Simulation summary

Task: estimate the r2SCAN on HSE06 geometries result for a nearest-neighbor Zn_Ga–Ga_Zn pair in InGaZnO4 in P2/m, #10 (Ga and Zn ordered in rows, charge +1, spin 1/2, about C1 symmetry, nucleus: In with 6 O at 2.15 to 2.21 Å, 4.68 Å from the atom with the most spin) (remark: the isotropic part lacks core polarization).
Answer: Fermi contact hyperfine parameter a of ¹¹⁵In -22.4 MHz and ¹¹⁵In dipolar hyperfine coupling T (A∥ = A_iso + 2T) 0.57 MHz

Task: estimate the PBEsol on HSE06 geometries result for a nearest-neighbor V_In–Zn_In pair in bixbyite In2O3 in Ia-3, #206 (charge -1, spin 1/2, on the In site with 6 O at a mean 2.18 Å and the In site with 6 O at a mean 2.19 Å, about C1 symmetry, nucleus: In with 6 O at 2.14 to 2.35 Å, 3.21 Å from the atom with the most spin) (remark: the isotropic part lacks core polarization).
Answer: Fermi contact hyperfine parameter a of ¹¹⁵In -48.3 MHz and ¹¹⁵In dipolar hyperfine coupling T (A∥ = A_iso + 2T) -0.74 MHz

Q: What does r2SCAN on HSE06 geometries give for a nearest-neighbor In_Si–Ga_Si pair in diamond cubic Si in Fd-3m, #227 (charge -1, spin 1/2, about C3v symmetry, nucleus: In with 3 Si at 2.52 Å and 1 Ga at 2.68 Å, part of the defect, 2.68 Å from the atom with the most spin) (remark: the isotropic part lacks core polarization; in a test radical the isotropic part was over 25% off the all-electron value)?
A: The Fermi contact hyperfine parameter a of ¹¹⁵In is 39.4 MHz and the ¹¹⁵In dipolar hyperfine coupling T (A∥ = A_iso + 2T) is 128 MHz.

Task: estimate the r2SCAN on HSE06 geometries result for In_Hf in monoclinic HfO2 in P2_1/c, #14 (charge 0, spin 1/2, about C1 symmetry, nucleus: In with 7 O at 2.09 to 2.49 Å, part of the defect, 2.49 Å from the atom with the most spin) (remark: a lower, rearranged state exists; the isotropic part lacks core polarization).
Answer: Fermi contact hyperfine parameter a of ¹¹⁵In -122 MHz and ¹¹⁵In dipolar hyperfine coupling T (A∥ = A_iso + 2T) 2.36 MHz

Q: What does HSE06 give for V_In in zinc-blende InP (charge -1, spin 1, about C2v symmetry, nucleus: In with 4 P at 2.55 to 2.57 Å, 2.56 Å from the atom with the most spin, mean of 6 alike) (remark: a lower, rearranged state exists; the ground state is unsure; the isotropic part lacks core polarization)?
A: The Fermi contact hyperfine parameter a of ¹¹⁵In is -49.8 MHz and the ¹¹⁵In dipolar hyperfine coupling T (A∥ = A_iso + 2T) is 1.39 MHz.